Computed values

Compound	Symmetry	System	Method	Bandgap of the input band structure (HSE06 with SOC) [eV]
Na2SiO3 (sodium metasilicate)	Cmc2_1	-	r2SCAN's bands fitted to HSE06's (with spin-orbit coupling)	5.78
SiS (silicon monosulfide)	Cmc2_1	-	r2SCAN's bands fitted to HSE06's (with spin-orbit coupling)	0.83
Ag2CdS3SeSi	Cm	-	r2SCAN's bands fitted to HSE06's (with spin-orbit coupling)	1.85
As3Mo2O12Sb	Pm	-	r2SCAN's bands fitted to HSE06's (with spin-orbit coupling)	3.05
kesterite Ag2SnTe4Zn	-	-	r2SCAN's bands fitted to HSE06's (with spin-orbit coupling)	0.71
AgK2Sb	Cmcm	-	r2SCAN's bands fitted to HSE06's (with spin-orbit coupling)	1.67
HfLi2MgS4	C2/m	temperature: 600, bands: hse06, carriers: electrons, doping: 19	r2SCAN's bands fitted to HSE06's (with spin-orbit coupling)	2.16
In4Te3	Pnnm	-	r2SCAN's bands fitted to HSE06's (with spin-orbit coupling)	0.44
BaMg2Sb2	P-3m1	-	r2SCAN's bands fitted to HSE06's (with spin-orbit coupling)	1.14
ordered CdGe0.5Si0.5As2	I-4	-	r2SCAN's bands fitted to HSE06's (with spin-orbit coupling)	1.01
pyrite-type ruthenium diselenide	-	-	r2SCAN's bands fitted to HSE06's (with spin-orbit coupling)	1.24
CdAlBiTe	Pca21	temperature: 300, bands: hse06, carriers: electrons, doping: 19	r2SCAN's bands fitted to HSE06's (with spin-orbit coupling)	0.45
CaGeTe2	Pm	-	r2SCAN's bands fitted to HSE06's (with spin-orbit coupling)	1.14
antifluorite magnesium germanide	Fm-3m	-	r2SCAN's bands fitted to HSE06's (with spin-orbit coupling)	0.44
wurtzite-stannite CdCu2Se4Si	-	-	r2SCAN's bands fitted to HSE06's (with spin-orbit coupling)	1.53
CuBeGaSe3	Cm	-	r2SCAN's bands fitted to HSE06's (with spin-orbit coupling)	1.83